Calculated properties

Compound  Case  Method  Remark  Result
solid Cu(1,1,1,5,5,5-hexafluoroacetylacetonate)2  1 formula unit per primitive cell of the P-1 molecular crystal  PBE0-D4//rev-vdW-DF2  the same calculation in rev-vdW-DF2 missed its lab check on differences between like compounds; melting and decomposition are ignored; this method overstates metal-organics' vapor pressures, on average over tenfold; a very soft mode may overstate the entropy and pressure  log10 VP (Pa, 0 °C) 0.1; log10 VP (Pa, 25 °C) 1.7
solid Ce2(OtBu)8  2 formula units per primitive cell of the P21/c molecular crystal  PBE0-D4//rev-vdW-DF2  the same calculation in rev-vdW-DF2 missed its lab check on differences between like compounds; melting and decomposition are ignored; this method overstates metal-organics' vapor pressures, on average over tenfold; a very soft mode may overstate the entropy and pressure  log10 VP (Pa, 25 °C) -0.1; log10 VP (Pa, 50 °C) 1.7; log10 VP (Pa, 100 °C) 4.6; log10 VP (Pa, 150 °C) 6.7; sublimation temperature at 1 Torr vapor pressure 329 K
solid Ag3(C5HF6N2)3 (C5HF6N2 has SMILES FC(F)(F)c1cc(C(F)(F)F)[n-]n1)  molecular crystal, space group P-1, 2 formula units per primitive cell, an ordered model of a disordered crystal  r²SCAN-D4//rev-vdW-DF2  the same calculation in rev-vdW-DF2 missed its lab check on differences between like compounds; melting and decomposition are ignored; this method overstates metal-organics' vapor pressures, on average over tenfold; a very soft mode may overstate the entropy and pressure  log10 VP (Pa, 25 °C) -9.4; log10 VP (Pa, 100 °C) -3.1; log10 VP (Pa, 150 °C) -0.2; log10 VP (Pa, 200 °C) 2.1; sublimation temperature at 1 Torr vapor pressure 473 K
solid Pd(C12H28NP2Te2)2 (C12H28NP2Te2 has SMILES CC(C)P(=[Te])(N=P([Te-])(C(C)C)C(C)C)C(C)C)  1 formula unit per primitive cell of the P-1 molecular crystal  r²SCAN+rVV10//rev-vdW-DF2  the same calculation in rev-vdW-DF2 missed its lab check on differences between like compounds; melting and decomposition are ignored; a very soft mode may overstate the entropy and pressure  log10 VP (Pa, 25 °C) -19.0; log10 VP (Pa, 350 °C) 1.3; log10 VP (Pa, 400 °C) 2.6; log10 VP (Pa, 450 °C) 3.8; sublimation temperature at 1 Torr vapor pressure 653 K